DFT results

1. interstitial-type H defect near the interface of an orthorhombic Hf₀.₅Zr₀.₅O₂(100) layer on non-crystalline Al₂O₃, 0.2 Å deep on the o-Hf₀.₅Zr₀.₅O₂ side of interface 2, +1 charge state bonded to 1 O, -1 charge state bonded to 1 Al: HSE06 (remark: one site in one model; a metastable level; the H stays a proton, with its electrons on the stack's own atoms; this method missed its lab check) ε(+1/0) − E_VBM (orthorhombic Hf₀.₅Zr₀.₅O₂) 5.05 eV, depth of the (+1/0) trap level below the conduction band edge of orthorhombic Hf₀.₅Zr₀.₅O₂ 0.52 eV, defect level (+1/0) above EV of a-Al₂O₃ 4.57 eV, Ec − E(+1/0), amorphous Al₂O₃ 0.87 eV